DFT results

Compound, Space group, System, Theory, Remark, Defect density required to reduce the lattice thermal conductivity by 10% at 300 K [cm^-3], Defect density required to reduce the lattice thermal conductivity by 50% at 300 K [cm^-3]
4H-SiC, P63mc, "V on C's site, 4H polytype, quasi-cubic (k) C site, charge +3, V relaxed off the site, like an interstitial beside a vacancy, no free-carrier scattering, averaged over directions", r2SCAN + T-matrix and Boltzmann transport, this method missed its lab check on dopants that give free carriers; the defect's scattering is probably a little low, 1.9e+18, 3.4e+19